DFT results

HfN (space group Fm-3m), Ni diffusing by the vacancy mechanism, substituting for N, as a complex with a vacant N site by optB86b-vdW on r²SCAN geometries (remark: not checked against measurements) → E_b(solute–vacancy), with E_b > 0 for attraction 0.12 eV
TiSi2 (space group Fddd), Ni diffusing by the vacancy mechanism, substituting for Ti, as a complex with a vacant Ti site, axes ordered a < b < c by optB86b-vdW on r²SCAN geometries (remark: not checked against measurements) → E_b(solute–vacancy), with E_b > 0 for attraction 0.43 eV
NbC (space group Fm-3m), Cu migration by the vacancy mechanism, on Nb's site, paired with a vacancy of Nb by PBEsol on r²SCAN geometries (remark: not checked against measurements; the ideal crystal is unstable in this method) → E_b(solute–vacancy), with E_b > 0 for attraction -0.05 eV
RuAl (space group Pm-3m), Ni diffusing by the vacancy mechanism, substituting for Al, as a complex with a vacant Al site by RPBE on r²SCAN geometries (remark: not checked against measurements; a lower, disordered structure isn't counted; the vacancy wasn't relaxed in its final electronic state) → E_b(solute–vacancy), with E_b > 0 for attraction 0.15 eV
Ti3SiC2 (space group P6_3/mmc), W diffusing by the vacancy mechanism, substituting for Si, as a complex with a vacant Si site by optB86b-vdW on r²SCAN geometries (remark: not checked against measurements) → E_b(solute–vacancy), with E_b > 0 for attraction 0.01 eV
IrO2 (space group P42/mnm), Al migration by the vacancy mechanism, on Ir's site, paired with a vacancy of Ir by PBEsol on r²SCAN geometries (remark: not checked against measurements) → E_b(solute–vacancy), with E_b > 0 for attraction -0.03 eV
NiAl (space group Pm-3m), Mn diffusing by the vacancy mechanism, substituting for Ni, as a complex with a vacant Ni site by PBEsol on r²SCAN geometries (remark: not checked against measurements) → E_b(solute–vacancy), with E_b > 0 for attraction 0.03 eV
WSi2 (space group I4/mmm), Co diffusing by the vacancy mechanism, substituting for Si, as a complex with a vacant Si site by RPBE on r²SCAN geometries (remark: not checked against measurements; may not be converged with the cell's size; the lone guest isn't fully relaxed) → E_b(solute–vacancy), with E_b > 0 for attraction -0.12 eV